Computed values

When Zr2NiIr3 [R-3m] is calculated with r2SCAN meta-GGA (remark: doubtful: the cell and its end members may not have kept one structure), the formation energy referenced to the Fd-3m phases of ZrNi2 and ZrIr2 is -76.69 meV per atom.